Calculated properties

DFT (PBEsol) run on Pt3Au2Ga2 [R-3m, #166] finished: lowest optical phonon at the zone centre (negative if imaginary) = 60.97 cm⁻¹
PET-OMat-S (machine-learned potential) run on Mo7Ni [Im-3m, #229] finished: lowest optical phonon at the zone centre (negative if imaginary) = -35.55 cm⁻¹
PET-OMat-S (machine-learned potential) run on AgAuNiBi [P3m1, #156] finished: lowest optical phonon at the zone centre (negative if imaginary) = 39.39 cm⁻¹
SevenNet-0 (machine-learned potential) run on MgZnPb2P4O16 [C2/m] finished: lowest optical phonon at the zone centre (negative if imaginary) = 34.27 cm⁻¹
MACE-MPA-0 (machine-learned potential) run on cadmium germanium nitride [R-3m, #166] finished: lowest optical phonon at the zone centre (negative if imaginary) = 97.44 cm⁻¹
rVV10 run on C4H6N2Te2Ge [Pmmn, #59], at 3 GPa finished: lowest optical phonon at the zone centre (negative if imaginary) = 30.62 cm⁻¹
DFT (r2SCAN) run on potassium uranate [I4/mmm, #139], +2% biaxial strain in the (100) plane finished: lowest optical phonon at the zone centre (negative if imaginary) = 92.39 cm⁻¹, mean electronic relative permittivity = 3.513, long-wavelength refractive index (mean over directions) = 1.874
MACE-MPA-0 (machine-learned potential) run on Hf4NbGa3 [I4/mmm, #139] finished: lowest optical phonon at the zone centre (negative if imaginary) = 73.69 cm⁻¹
PET-MAD-S 1.6 (machine-learned potential) run on Sc3InAlN5 [R3m] finished: lowest optical phonon at the zone centre (negative if imaginary) = 108.6 cm⁻¹
PET-OMat-S (machine-learned potential) run on Zr4P [Pm-3m, #221] finished: lowest optical phonon at the zone centre (negative if imaginary) = -47.10 cm⁻¹
DFT (r2SCAN) run on Li2ZnTi3O8 [P2_13, #198] finished: lowest optical phonon at the zone centre (negative if imaginary) = 96.35 cm⁻¹, mean electronic relative permittivity = 4.590, long-wavelength refractive index (mean over directions) = 2.143, birefringence (extraordinary less ordinary index) = 0.000
hybrid DFT (HSE06) run on Lu2ZnGe2 [Immm, #71] finished: lowest optical phonon at the zone centre (negative if imaginary) = 67.48 cm⁻¹
PET-MAD-S 1.6 (machine-learned potential) run on Cd2Hg2SeTe3 [R-3m, #166] finished: lowest optical phonon at the zone centre (negative if imaginary) = -50.09 cm⁻¹
DFT (PBEsol) run on Y2O2Te [I4/mmm], +2% biaxial strain in the (110) plane finished: lowest optical phonon at the zone centre (negative if imaginary) = 52.46 cm⁻¹, mean electronic relative permittivity = 7.187, long-wavelength refractive index (mean over directions) = 2.681
SevenNet-l3i5 (machine-learned potential) run on Co7RuNi2 [P3m1, #156] finished: lowest optical phonon at the zone centre (negative if imaginary) = 42.84 cm⁻¹
MACE-MPA-0 (machine-learned potential) run on PdGa4 [Ccce, #68] finished: lowest optical phonon at the zone centre (negative if imaginary) = -44.42 cm⁻¹
PET-MAD-S 1.6 (machine-learned potential) run on KAuCdS2 [P2/c, #13] finished: lowest optical phonon at the zone centre (negative if imaginary) = 47.14 cm⁻¹
MACE-MPA-0 (machine-learned potential) run on ZrMnO4 [P21/c] finished: lowest optical phonon at the zone centre (negative if imaginary) = 67.60 cm⁻¹
PET-OMat-S (machine-learned potential) run on YLuBi2 [P4/mmm], on the lattice of YUBi2 finished: lowest optical phonon at the zone centre (negative if imaginary) = 38.36 cm⁻¹
PET-OMat-S (machine-learned potential) run on uranium dialuminide [Fd-3m, #227], +1.6% uniaxial strain along [001] finished: lowest optical phonon at the zone centre (negative if imaginary) = 49.01 cm⁻¹
MACE-MPA-0 (machine-learned potential) run on TaW5Ti [Fmm2] finished: lowest optical phonon at the zone centre (negative if imaginary) = 47.41 cm⁻¹
rev-vdW-DF2 run on Na2PdI6 [R-3] finished: lowest optical phonon at the zone centre (negative if imaginary) = 36.64 cm⁻¹
PET-OMat-S (machine-learned potential) run on LaYAl2 [Fm-3m, #225] finished: lowest optical phonon at the zone centre (negative if imaginary) = 140.4 cm⁻¹
MACE-MPA-0+D3(BJ) (machine-learned potential) run on Sr3HfZrO7 [I4mm, #107] finished: lowest optical phonon at the zone centre (negative if imaginary) = -32.88 cm⁻¹
PET-MAD-S 1.6 (machine-learned potential) run on BaAg2Si [P6_3/mmc, #194] finished: lowest optical phonon at the zone centre (negative if imaginary) = 40.44 cm⁻¹
EAM (force field) run on Co3Pd [Imm2, #44] finished: lowest optical phonon at the zone centre (negative if imaginary) = 108.6 cm⁻¹
DFT (r2SCAN) run on CsRbMg2Bi2 [P4mm, #99] finished: lowest optical phonon at the zone centre (negative if imaginary) = 49.67 cm⁻¹
MACE-MPA-0+D3(BJ) (machine-learned potential) run on InAu3O6 [P-1, #2] finished: lowest optical phonon at the zone centre (negative if imaginary) = 79.13 cm⁻¹
PET-MAD-S 1.6 (machine-learned potential) run on V8Cd [I4/mmm, #139] finished: lowest optical phonon at the zone centre (negative if imaginary) = 103.2 cm⁻¹
hybrid DFT (HSE06) run on Au7Co [Fm-3m, #225] (remark: not the ground state) finished: lowest optical phonon at the zone centre (negative if imaginary) = 46.66 cm⁻¹
DFT (PBEsol) run on Ti2Pd4Ni2B [I4/mmm, #139] finished: lowest optical phonon at the zone centre (negative if imaginary) = 27.25 cm⁻¹
PET-OMat-S (machine-learned potential) run on LiTaPtZn [F-43m, #216] finished: lowest optical phonon at the zone centre (negative if imaginary) = 155.3 cm⁻¹